Calculated properties

Within GAM, CdPbSe₂ (#129) is found to have a CBM effective mass of 0.29 mₑ.
AsK₃ (#194) (on the lattice of K3P) was studied in r2SCAN50, where its calculated band gap Eg equals 2.68 eV.